r²SCAN+D4+SOC predicts that Ag1 S1 Sb1 Se2 (Cmc2₁) (remark: doubtful: it includes the strain energy of another functional's geometry) has an E_f of -0.08 eV/atom.
OFR2 gives Cu1 Pt1 Sc1 Sn1 (F4̄3m) an E_f of -0.68 eV/atom.
DFT-r2SCAN predicts that Sc2 Se1 Sn1 (R3̄m) (remark: doubtful: it relaxed to a cell whose proportions differ from the given one's by over 8%) has an E_f of -1.24 eV/atom.
SOGGA11 predicts that Ir1 Nb1 (P2₁/m) has an E_f of -0.60 eV/atom.
SevenNet-0 (machine-learned potential) gives Mo3 V5 (Cmmm) (remark: doubtful: it relaxed to a cell whose proportions differ from the given one's by over 8%) an E_f of -0.07 eV/atom.
PET-OMAD-S (machine-learned potential) gives As1 B3 In1 N3 (R3m) an E_f of -0.10 eV/atom.
r²SCAN+SOC predicts that Rh1 Sc4 Zr1 (P4/mmm) has an E_f of -0.32 eV/atom.
DFT-r2SCAN gives ordered PtSe₀.₅S₀.₅ (Fmmm) an E_f of -0.44 eV/atom.
MS-PBEl predicts that In1 Lu2 Mg2 Y1 (P3m1) has an E_f of -0.25 eV/atom.
DFT-HSE06 gives Ga1 Mo6 Ti1 (Amm2) (remark: doubtful: it includes the strain energy of another functional's geometry) an E_f of -0.05 eV/atom.
DFT-HSE06 gives Ba3SrTa2O9 (P63/m) an E_f of -3.10 eV/atom.
DFT-PBEsol predicts that Al1 Cu1 Mg2 Te4 (I4̄2m) has an E_f of -0.53 eV/atom.
DFT (LDA) gives Ge4 Si2 Ti3 (C222) (remark: doubtful: it includes the strain energy of another functional's geometry) an E_f of -0.53 eV/atom.
PET-MAD-S 1.6 (machine-learned potential) gives K1 Li2 S1 Sb1 Se3 (Cm) an E_f of -0.98 eV/atom.
MACE-MPA-0 (machine-learned potential) predicts that Ba2SnS4 (Ama2) has an E_f of -1.43 eV/atom.
DFT-HSE06 predicts that BaSb2O6 (Pbam) has an E_f of -1.82 eV/atom.
DFT-r2SCAN gives In2 Ni1 Pd1 (Fm3̄m) an E_f of -0.31 eV/atom.
DFT-HSE06 gives Au1 Bi1 Rb2 (Cmcm) an E_f of -0.46 eV/atom.
DFT (LDA) predicts that C2 In1 Se1 Ti4 (P6̄m2) has an E_f of -1.02 eV/atom.
DFT-HSE06 predicts that Cu1 Ga1 Hg2 Se4 (I4̄) (remark: doubtful: it includes the strain energy of another functional's geometry) has an E_f of -0.47 eV/atom.
r²SCAN+SOC predicts that La1 Mg2 S3 (P3̄m1) has an E_f of -1.84 eV/atom.
RPA@r²SCAN gives As1 Au1 Ba2 (Fm3̄m) an E_f of -1.09 eV/atom.
DFT (LDA) predicts that Al1 Mg1 Pd1 Pt1 (F4̄3m) has an E_f of -0.90 eV/atom.
DFT-r2SCAN gives B2 Co1 Mn2 (Cmmm) an E_f of -0.39 eV/atom.
SevenNet-0+D3(BJ) (machine-learned potential) gives Hf2N2O (I4/mmm) an E_f of -2.23 eV/atom.
vdW-DF3-opt2 predicts that ordered Rb₀.₇₅K₀.₂₅I₂ (Cm) has an E_f of -1.32 eV/atom.
DFT-PBEsol gives As1 Bi1 Cs2 Sr2 (P4mm) an E_f of -0.76 eV/atom.
DFT-PBEsol predicts that Al2 Cs2 N2 S1 (C2/m) has an E_f of -0.83 eV/atom.
rev-vdW-DF2 predicts that AlTe (R-3m) has an E_f of -0.40 eV/atom.
MACE-MPA-0 (machine-learned potential) gives Cs1 K2 O4 Rb1 (C2) an E_f of -1.13 eV/atom.
PET-MAD-S 1.6 (machine-learned potential) gives Ag1 Ba1 Cu1 Si1 (R3m) an E_f of -0.22 eV/atom.
r²SCAN+SOC predicts that Cu1 Sr2 (I4/mmm) has an E_f of 0.06 eV/atom.